First-principles data

## GeSi3 (space group P-4m2), Er substitutional on Si (Er_Si), ordered alloy, Wyckoff 2g, site coordination 2 Si + 2 Ge, d_avg = 2.38 Å
r²SCAN results
remark: may be far off, from a poor partition
Bader charge on Er for defect charge state q = +1: 1.51 e
Bader charge on Er for defect charge state q = 0: 1.48 e
Bader charge on Er for defect charge state q = -1: 1.61 e

## HfO2 (space group P42/nmc), Er on Hf's site
r²SCAN results
remark: this charge state isn't settled
Bader charge on Er for defect charge state q = +1: 2.22 e

## HfZrO4 (space group Cmmm), Er substitutional on Hf (Er_Hf)
r²SCAN results
Bader charge on Er for defect charge state q = -1: 2.22 e